crystal	system	theory	distance from the sheet's mid-plane [Å]	Bader charge of Cu [e]	Hirshfeld moment of Cu [μB]	net spin moment [μB]	shortest Cu-S distance [Å]	shortest Cu-Nb distance [Å]
one Cu atom on defect-free freestanding single-layer 1H-NbS₂	at the transition state for passing through	rev-vdW-DF2	0.36	0.28	0.00	0	2.19	2.52